formula & system & functional & remark & result \\
\hline
wurtzite-structure Zn$_{0.67}$Mg$_{0.33}$O with 2.08% cation-site occupancy by cerium and 2.08% charge-compensating metal-site vacancies & stress-free, one quasi-random Zn30Mg16CeO48 cell & DFT (r2SCAN) & not checked against measurements & κ$_{⊥}$ (static, perpendicular to c, fixed strain) 8.55; c-axis static dielectric constant, strain-clamped 9.09 \\
InGaZnO$_{4}$ with an amorphous structure & O atom (bonded to 2 In and 1 Ga; 2.71 Å from the defect) at an O vacancy (charge +2; the missing O was bonded to 2 In and 1 Zn; nearest metals In at 2.2 Å, Ga at 2.4 Å, Zn at 2.7 Å, Ga at 3.0 Å and In at 3.0 Å) & DFT (r2SCAN) & such values missed their lab check; a learned potential made the glass & ¹⁷O C_Q 4.50 MHz; electric-field-gradient (EFG) asymmetry η 0.77 \\